Simulation summary

We ran DFT (r2SCAN) on a neutral Cu monovacancy in CuGaAl in F4̄3m (supercell of 24 atoms) and found that its average outward relaxation of the first-neighbor shell around the defect is -0.067 Å and its maximum displacement of a host atom from its unrelaxed position is 0.089 Å.

We ran PBE+D3(BJ) on a neutral Sn-on-S antisite (next to 2 Nb and 1 Sn) in NbSnS4 in P2/m (24-atom cell) and found that its average outward relaxation of the first-neighbor shell around the defect is 0.200 Å and its maximum displacement of a host atom from its unrelaxed position is 0.493 Å.

When a neutral W monovacancy in TiWAlC in P3̄m1 (supercell of 32 atoms) is calculated with DFT (LDA), the average outward relaxation of the first-neighbor shell around the defect is -0.088 Å and the maximum displacement of a host atom from its unrelaxed position is 0.091 Å.

We ran DFT-PBEsol on a neutral Ta monovacancy (site 2 of 2) in Ta₃SnS₆ in P6₃/mcm (supercell of 40 atoms) and found that its average outward relaxation of the first-neighbor shell around the defect is 0.222 Å and its maximum displacement of a host atom from its unrelaxed position is 0.465 Å.

When a neutral Ni antisite on the Y site in half-Heusler YNiBi (supercell of 24 atoms) is calculated with DFT-PBEsol, the average outward relaxation of the first-neighbor shell around the defect is -0.154 Å and the maximum displacement of a host atom from its unrelaxed position is 0.154 Å.

When a neutral Sn-on-Se antisite in Sn2GeSeTe2 in P3m1 (24-atom cell) is calculated with DFT (r2SCAN), the average outward relaxation of the first-neighbor shell around the defect is -0.034 Å and the maximum displacement of a host atom from its unrelaxed position is 0.130 Å.

We ran PBE+D3(BJ) on a neutral S antisite on the Cl site in demicheleite-(Cl) (bismuth sulfide chloride) (supercell of 24 atoms) and found that its average outward relaxation of the first-neighbor shell around the defect is -0.039 Å and its maximum displacement of a host atom from its unrelaxed position is 0.068 Å.

When a neutral W monovacancy in W₂MoSi₆ in C2/m (supercell of 27 atoms) is calculated with DFT-PBE, the average outward relaxation of the first-neighbor shell around the defect is -0.058 Å and the maximum displacement of a host atom from its unrelaxed position is 0.076 Å.

When a neutral Mg vacancy in rutile MgF2 in P42/mnm (24-atom cell) is calculated with DFT-PBE, the average outward relaxation of the first-neighbor shell around the defect is 0.167 Å and the maximum displacement of a host atom from its unrelaxed position is 0.187 Å.

We ran DFT-PBE on a neutral As vacancy in Nb2AsP in Imm2 (36-atom cell) and found that its average outward relaxation of the first-neighbor shell around the defect is -0.010 Å and its maximum displacement of a host atom from its unrelaxed position is 0.050 Å.

We ran r²SCAN+D3(BJ) on a neutral Se-on-S antisite in Zr3S2Se4 in P-3m1 (36-atom cell) and found that its average outward relaxation of the first-neighbor shell around the defect is 0.033 Å and its maximum displacement of a host atom from its unrelaxed position is 0.039 Å.

When a neutral Se antisite on the Hg site in CdHgBe₃Se₅ in Imm2 (supercell of 50 atoms) is calculated with DFT-PBE, the average outward relaxation of the first-neighbor shell around the defect is 0.060 Å and the maximum displacement of a host atom from its unrelaxed position is 0.335 Å.

We ran PBE+D3(BJ) on a neutral Sb monovacancy (site 1 of 4) in ordered Sb₂Se₀.₅Te₂.₅ in P1 (supercell of 30 atoms) and found that its average outward relaxation of the first-neighbor shell around the defect is -0.047 Å and its maximum displacement of a host atom from its unrelaxed position is 0.238 Å.

We ran DFT-PBE on a neutral Rb monovacancy in ordered Rb₀.₅K₀.₅H in R3̄m (supercell of 28 atoms) and found that its average outward relaxation of the first-neighbor shell around the defect is 0.242 Å and its maximum displacement of a host atom from its unrelaxed position is 0.242 Å.

We ran DFT-PBEsol on a neutral Te antisite on the Pt site in moncheite (platinum ditelluride) (supercell of 27 atoms) and found that its average outward relaxation of the first-neighbor shell around the defect is 0.247 Å and its maximum displacement of a host atom from its unrelaxed position is 0.247 Å.

When a neutral Ta vacancy in Ba2AlTaO6 in Fm-3m (40-atom cell) is calculated with DFT-PBEsol, the average outward relaxation of the first-neighbor shell around the defect is 0.165 Å and the maximum displacement of a host atom from its unrelaxed position is 0.165 Å.